DFT results

Calculations on HfTaTiSi6 in P2 with PBE+rVV10L (remark: doubtful: it includes the strain energy of another functional's geometry) yield an enthalpy of formation of -0.54 eV/atom.
With r2SCAN meta-GGA, we obtain for ScBi2FeO6 in R3 (remark: not the ground state; doubtful: it includes the strain energy of another functional's geometry) an enthalpy of formation of -1.99 eV/atom.
Calculations on Ga3SbSeTe5 in Cm with DFT (PBE) yield an enthalpy of formation of -0.19 eV/atom.
With DFT (PBE), we obtain for HgSiBi2 in P3m1 (remark: doubtful: it includes the strain energy of another functional's geometry) an enthalpy of formation of 0.38 eV/atom.